Computed values

| Crystal | Symmetry | Theory | Remark | Highest optical phonon frequency at Γ [cm-1] |
|---|---|---|---|---|
| HfZr2S3Se3 | R3, #146 | PET-OMAD-S+D3(BJ) (machine-learned potential) | without LO-TO splitting | 317 |
| TiSbSe4 | C2/m, #12 | DFT-LDA | without LO-TO splitting | 277 |
| V5Mn6Si | Cmmm | GGA-PBEsol | without LO-TO splitting | 389 |
| Mn2SSe2 | R-3m, #166 | rVV10 | without LO-TO splitting | 245 |
| YTi2Co2 | I4/mmm | SevenNet-0 (machine-learned potential) | doubtful: it relaxed to a cell whose proportions differ from the given one's by over 8%; without LO-TO splitting | 235 |
| Ti7Sn4 | R-3m, #166 | PET-OMAD-S (machine-learned potential) | without LO-TO splitting | 273 |
| PtAu4Ag4 | I4/mmm, #139 | GGA-PBEsol | without LO-TO splitting | 164 |
| PoHgSe2 | C2/m, #12 | PET-MAD-S 1.6+D3(BJ) (machine-learned potential) | without LO-TO splitting | 217 |
| RbKCd2As2 | P-3m1, #164 | MACE-MPA-0 (machine-learned potential) | without LO-TO splitting | 183 |
| Zr2NbIn | P4/mmm, #123 | GGA-PBEsol | without LO-TO splitting | 199 |
| In2Ga2Se3Te | Pm, #6 | PET-OMAD-S+D3(BJ) (machine-learned potential) | without LO-TO splitting | 263 |
| BaPtAuBi2 | P21/m, #11 | GGA-PBEsol | without LO-TO splitting | 138 |
| Mg4Pt2GaGe | P-6m2, #187 | GGA-PBEsol | without LO-TO splitting | 329 |
| TaWMoSi6 | I4mm, #107 | PET-MAD-S 1.6 (machine-learned potential) | without LO-TO splitting | 430 |
| MoNiCu | P-6m2, #187 | GGA-PBEsol | without LO-TO splitting | 299 |
| Mg2LaZn4 | I4/mmm, #139 | GGA-PBEsol | without LO-TO splitting | 376 |
| La6PS5 | C2/m, #12 | GGA-PBEsol | without LO-TO splitting | 274 |
| PtAu4Cu5 | P4/mmm, #123 | GGA-PBEsol | without LO-TO splitting | 223 |
| Pt2AuZn7 | P3m1, #156 | GGA-PBEsol | without LO-TO splitting | 232 |
| TiNiCu2 | P21/m, #11 | SevenNet-0 (machine-learned potential) | doubtful: it relaxed to a cell whose proportions differ from the given one's by over 8%; without LO-TO splitting | 240 |
| Pt2Cu3 | P42/m, #84 | PET-OMAD-S (machine-learned potential) | without LO-TO splitting | 227 |
| CsCuAs | C2/m | SevenNet-0 (machine-learned potential) | without LO-TO splitting | 256 |
| Au2Cu2Sn | P4/mbm, #127 | GGA-PBEsol | without LO-TO splitting | 213 |
| CsPbAs | R3m, #160 | GGA-PBEsol | doubtful: it relaxed to a cell whose proportions differ from the given one's by over 8%; without LO-TO splitting | 171 |
| ordered Hf0.2Ti0.8C | C2/m, #12 | PET-OMat-S (machine-learned potential) | without LO-TO splitting | 688 |
| Ti3InAl2 | P4/mmm, #123 | GGA-PBEsol | without LO-TO splitting | 318 |
| Zr5C4N | Immm | GGA-PBEsol | without LO-TO splitting | 615 |
| CrRh2Co | I4/mmm, #139 | GGA-PBEsol | doubtful; without LO-TO splitting | 258 |
| Mg2Cd2STe3 | Cm, #8 | PET-OMAD-S+D3(BJ) (machine-learned potential) | without LO-TO splitting | 318 |
| RhNi3Se8 | P-3m1, #164 | rVV10 | without LO-TO splitting | 250 |
| ZrPtSi | P63mc, #186 | GGA-PBEsol | without LO-TO splitting | 322 |
| Mg7In2Ga2 | C2/m | GGA-PBEsol | without LO-TO splitting | 287 |